[PET-OMat-S+D3(BJ) (machine-learned potential)] TiBrCl (space group P4/nmm): bulk modulus = 55 GPa
[PET-OMat-S (machine-learned potential)] GaAlNP (space group P3m1), (11-20) facet, 3.5 Å film: surface energy = 0.35 J/m²
[PBEsol] NaTh3 (space group Pm-3m), (111) surface, 8.6 Å film: density of states within about 0.2 eV of the Fermi level = 1.873 states/eV per atom
[PBEsol] SnSi2GeO8 (space group P-1): volume = 9.2 Å³ per atom
[PBEsol] SiSn (space group Cm): volume = 26.6 Å³ per atom
[MEAM (force field)] FeMn (space group P4/mmm): volume = 12.1 Å³ per atom
[LDA] MnNiAl2 (space group P4/mmm), (1 1 0) facet, 3.9 Å film: work function = 4.71 eV
[PBE] HfNbO4 (space group Pmmn), (010) surface, 3.6 Å film: mean distance to the nearest neighbour = 1.986 Å, distance between the film's outermost nuclei = 2.080 Å, shortest distance between two atoms = 1.959 Å
[SevenNet-0 (machine-learned potential)] CaFI (space group P63/mmc), (11-20) facet, 5.5 Å film: surface energy = 0.12 J/m²
[optB88-vdW] TaMoS4 (space group P-6m2), neutral Ta antisite on the Mo site (Ta(Mo)), 24-atom cell, from the pure elements (remark: doubtful: it includes the strain energy of another functional's geometry): formation energy = -0.63 eV
[PBE] HfZrNbN3 (space group P21/m), (1 0 0) facet, 16.7 Å film: surface energy = 2.37 J/m²
[LDA] CdP2SnS6 (space group R-3), sheet, 2 layers: computed band gap = 1.50 eV
[PET-OMAD-S (machine-learned potential)] β-silicon nitride (space group P63/m), (0001) facet, 5.9 Å film: surface energy = 2.75 J/m² [measured: Si3N4 (phase not stated): mean surface energy 1.8 J/m² (powder, clean, not oxidised)]
[PBE] GeSi3 (space group P3m1), (11-20) facet, 3.9 Å film, hydrogen-capped: ionization potential = 5.51 eV
[PBE] WMoC2 (space group Imm2), (1 0 0) facet, 5.8 Å film: surface energy = 3.54 J/m²
[Stillinger-Weber (force field)] Hg2SSe (space group P3m1): bulk modulus = 59 GPa